Calculated properties

the gas-phase reaction ScCp2(OtBu) → ScCp2 + OtBu; PBE0-D3(BJ) (remark: not checked against measurements); reaction enthalpy for bond cleavage at 298 K: 426.0 kJ mol⁻¹; reaction entropy at a temperature of 298 K and a pressure of 1 bar: 194 J/(mol K)
gas-phase reaction SbH2(vinyl) → SbH2 + vinyl; r2SCAN-D4//PBE0-D3(BJ) (remark: not checked against measurements); reaction enthalpy for bond cleavage at 298 K: 247.3 kJ mol⁻¹
gas-phase reaction YCl2(OH) → YCl2 + OH; PBE0-D3(BJ) (remark: not checked against measurements); reaction enthalpy for bond cleavage at 298 K: 525.0 kJ mol⁻¹; reaction entropy at a temperature of 298 K and a pressure of 1 bar: 143 J/(mol K)
gas-phase reaction AlCl2(OSiH3) → AlCl(OSiH3) + Cl; ωB97M-V//PBE0-D3(BJ) (remark: not checked against measurements); reaction enthalpy for bond cleavage at 298 K: 495.5 kJ mol⁻¹; Δ_rG (298 K, 1 bar): 452 kJ mol⁻¹; Δ_rG (500 K, 1 bar): 423 kJ mol⁻¹; Δ_rG (700 K, 1 bar): 393 kJ mol⁻¹
gas-phase reaction MgCl(OEt) → MgCl + OEt; CCSD(T)//PBE0-D3(BJ) (remark: not checked against measurements); reaction enthalpy for bond cleavage at 298 K: 400.9 kJ mol⁻¹
the gas-phase reaction FeCpEt(CO)2 → FeCpEt(CO) + CO; CCSD(T)//PBE0-D3(BJ) (remark: a ground state's spin is unsure; a large T1 diagnostic); reaction enthalpy for bond cleavage at 298 K: 124.4 kJ mol⁻¹
the gas-phase reaction ZrCp2I2 → ZrCp2I + I; CCSD(T)//PBE0-D3(BJ) (remark: not checked against measurements); reaction enthalpy for bond cleavage at 298 K: 290.0 kJ mol⁻¹
gas-phase reaction MgCp2(NH3) → MgCp2 + NH3; PBE0-D3(BJ) (remark: not checked against measurements); reaction enthalpy for bond cleavage at 298 K: 35.1 kJ mol⁻¹; reaction entropy at a temperature of 298 K and a pressure of 1 bar: 109 J/(mol K)